Computed values

Calculations on ordered InSe0.5S0.5 in P-6m2, No. 187 with MACE-MPA-0+D3(BJ) (machine-learned potential) yield a minimum optical phonon frequency ω_min at the Γ point (imaginary modes negative) of 23.74 cm^-1.
With PET-OMat-S (machine-learned potential), we obtain for IrPdSi2 in Pmc21, No. 26 a minimum optical phonon frequency ω_min at the Γ point (imaginary modes negative) of 81.41 cm^-1.
Calculations on PbTiO2Se in P4/mmm, No. 123 (fixed PbTiO2S cell) with LDA yield a minimum optical phonon frequency ω_min at the Γ point (imaginary modes negative) of -210.2 cm^-1.
Calculations on ordered Si0.5Sn0.5 in R-3m, No. 166 (+2% (11-20) biaxial strain) with PBEsol yield a minimum optical phonon frequency ω_min at the Γ point (imaginary modes negative) of 53.31 cm^-1.
With LDA, we obtain for HfO2 in P42/nmc (+2.25% biaxial strain in the (001) plane, other dimensions held) a minimum optical phonon frequency ω_min at the Γ point (imaginary modes negative) of 20.55 cm^-1 and an average high-frequency dielectric constant of 5.173. In experiments on unstrained HfO2 (phase not stated), the electronic permittivity is 4 (refractive index squared).
With MACE-MPA-0 (machine-learned potential), we obtain for Ga2AlP3 in I-4m2, No. 119 (+1.5% (001) biaxial strain) a minimum optical phonon frequency ω_min at the Γ point (imaginary modes negative) of 92.36 cm^-1.
Calculations on TaVC2 in P-6m2, No. 187 with PET-OMat-S (machine-learned potential) yield a minimum optical phonon frequency ω_min at the Γ point (imaginary modes negative) of 222.2 cm^-1.
Calculations on ordered Sc0.5Ga0.5NO4 in P-4, No. 81 with MACE-MPA-0 (machine-learned potential) yield a minimum optical phonon frequency ω_min at the Γ point (imaginary modes negative) of 19.94 cm^-1.
Calculations on LaYbTi2O6 in P4/mmm, No. 123 with MACE-MPA-0 (machine-learned potential) yield a minimum optical phonon frequency ω_min at the Γ point (imaginary modes negative) of -121.2 cm^-1.
Calculations on Co3PdSi4 in R3 with PET-OMat-S (machine-learned potential) yield a minimum optical phonon frequency ω_min at the Γ point (imaginary modes negative) of 128.9 cm^-1.
Calculations on SiGe in P-6m2 (-2% uniaxial strain along [11-20]) with GFN1-xTB (tight binding) yield a minimum optical phonon frequency ω_min at the Γ point (imaginary modes negative) of 60.87 cm^-1.
With PET-MAD-S 1.6+D3(BJ) (machine-learned potential), we obtain for BiAsN2F2 in C2/c, No. 15 a minimum optical phonon frequency ω_min at the Γ point (imaginary modes negative) of 64.45 cm^-1.
With MACE-MPA-0 (machine-learned potential), we obtain for Mg2SbCl in R3m a minimum optical phonon frequency ω_min at the Γ point (imaginary modes negative) of 58.16 cm^-1.
With PBEsol, we obtain for PtH4 in I41md, No. 109 a minimum optical phonon frequency ω_min at the Γ point (imaginary modes negative) of 120.8 cm^-1.
Calculations on h-ScN in P63/mmc, No. 194 with PBE yield a minimum optical phonon frequency ω_min at the Γ point (imaginary modes negative) of 226.3 cm^-1.
With r2SCAN, we obtain for ThSbS in P4/nmm, No. 129 (fixed ThSbSe cell) a minimum optical phonon frequency ω_min at the Γ point (imaginary modes negative) of 51.69 cm^-1.